First-principles data

r²SCAN with independent particles and HSE06's gap, at long wavelengths gives ordered As2Se1.5S1.5 in Pmc21 a long-wave birefringence by independent particles of 0.951 and a long-wave refractive index by independent particles of 3.98. Experimentally, As2Se1.5S1.5 (amorphous) has a refractive index of 2.62 (at 1550 nm).